Q: What does PET-OMat-S (machine-learned potential) give for stannite copper zinc germanium selenide (I-42m)?
A: The highest zone-centre vibration of the computed cell is 258.8 cm⁻¹.

Q: What does r2SCAN give for F6Ga2KRb (P1)?
A: The highest zone-centre vibration of the computed cell is 590.6 cm⁻¹ and the energy of mixing from RbGaF3 and KGaF3 in the P-1 structure is 2.274 meV/atom.

Q: What does PBEsol give for Sr2WO5 (C2/c) (+2.4% biaxial strain in the (001) plane, other dimensions held)?
A: The highest zone-centre vibration of the computed cell is 905.3 cm⁻¹, the energy relative to the unstrained cell is 7.000 meV/atom and the mean in-plane stress, positive in tension is 3.448 GPa.

Q: What does rVV10 give for I6NbO2Ta (Cm)?
A: The highest zone-centre vibration of the computed cell is 412.9 cm⁻¹.

Task: estimate the SevenNet-0+D3(BJ) (machine-learned potential) result for In2SSe2 (Cm).
Answer: highest zone-centre vibration of the computed cell 310.7 cm⁻¹

Task: estimate the HSE06 result for Fr2Cd2BrCl5 (Amm2).
Answer: highest zone-centre vibration of the computed cell 237.5 cm⁻¹

Q: What does PET-OMAD-S (machine-learned potential) give for Ta5W (Cmmm)?
A: The highest zone-centre vibration of the computed cell is 181.7 cm⁻¹.

Task: estimate the r2SCAN result for CsRbGeF4Br2 (I-4m2).
Answer: highest zone-centre vibration of the computed cell 582.5 cm⁻¹ and energy of mixing from Rb2GeF4Br2 and Cs2GeF4Br2 in the I4/mmm structure 5.601 meV/atom

Task: estimate the r2SCAN+D3(BJ) result for BrClH2Na4O2 (Pm).
Answer: highest zone-centre vibration of the computed cell 3774 cm⁻¹ and energy of mixing from Na2HOCl and Na2HOBr in the P21/m structure 3.501 meV/atom

Q: What does r2SCAN+D3(BJ) give for SSe7Ti2Zr2 (Cm)?
A: The highest zone-centre vibration of the computed cell is 320.9 cm⁻¹.

Q: What does SevenNet-l3i5 (machine-learned potential) give for CaCo2SbSi (Fmm2)?
A: The highest zone-centre vibration of the computed cell is 344.8 cm⁻¹.

Task: estimate the HSE06 result for AuP3Si2Sr (P2_1/m).
Answer: highest zone-centre vibration of the computed cell 526.0 cm⁻¹

Q: What does PET-MAD-S 1.6 (machine-learned potential) give for titanium monosilicide (TiSi) (Fm-3m)?
A: The highest zone-centre vibration of the computed cell is 422.2 cm⁻¹.

Q: What does PBEsol give for AlGaMgO4 (Imma)?
A: The highest zone-centre vibration of the computed cell is 707.3 cm⁻¹ and the energy of mixing from MgAl2O4 and MgGa2O4 in the Fd-3m structure is 6.809 meV/atom.

Q: What does r2SCAN give for B3 zinc oxide?
A: The highest zone-centre vibration of the computed cell is 552.6 cm⁻¹.

Task: estimate the HSE06 result for Al4GeSb2Te (I-42m).
Answer: highest zone-centre vibration of the computed cell 363.1 cm⁻¹

Q: What does r2SCAN give for CuHgNaSSe3Sn (P1)?
A: The highest zone-centre vibration of the computed cell is 317.0 cm⁻¹ and the energy of mixing from Na2HgSnSSe3 and Cu2HgSnSSe3 in the Cm structure is 12.79 meV/atom.

Task: estimate the PBEsol result for cubic perovskite lithium tantalate.
Answer: highest zone-centre vibration of the computed cell 995.2 cm⁻¹

Q: What does r2SCAN give for CaFe2HfO6 (R3) (remark: not the ground state)?
A: The highest zone-centre vibration of the computed cell is 670.0 cm⁻¹ and the largest spin moment on one atom is 4.033 μB.

Q: What does r2SCAN give for BrCl3Fr6H2 (Cm)?
A: The highest zone-centre vibration of the computed cell is 546.2 cm⁻¹ and the energy of mixing from Fr3HCl2 and Fr3HBr2 in the P-3m1 structure is 1.240 meV/atom.

Q: What does MACE-MPA-0 (machine-learned potential) give for Pb4S3Se2Sr (Immm)?
A: The highest zone-centre vibration of the computed cell is 247.9 cm⁻¹ and the energy of mixing from SrPb4Se5 and SrPb4S5 in the Immm structure is 11.96 meV/atom.

Q: What does PET-MAD-S 1.6 (machine-learned potential) give for AlAs4Ga2In (Amm2)?
A: The highest zone-centre vibration of the computed cell is 347.7 cm⁻¹.

Task: estimate the HSE06 result for Cs4K2Rb2SSe3 (Fmm2).
Answer: highest zone-centre vibration of the computed cell 145.2 cm⁻¹ and energy of mixing from Cs2KRbS2 and Cs2KRbSe2 in the P-4m2 structure 1.627 meV/atom

Task: estimate the MACE-MPA-0 (machine-learned potential) result for AgSSbSe2 (Cmc2_1).
Answer: highest zone-centre vibration of the computed cell 326.8 cm⁻¹